crystal; case; functional; remark; enthalpy barrier at 298 K with respect to the free reactants on the singlet potential energy surface [kJ mol⁻¹]
gas-phase reaction Al(CH3)3 + Si(NH2)4 → Al(NHSi(NH2)3)(CH3)2 + CH4; "second reactant: a molecular model of an amino group; surface modeled: silicon nitride"; PBE0-D3(BJ)//ωB97X-D3(BJ); not checked against measurements; -2.1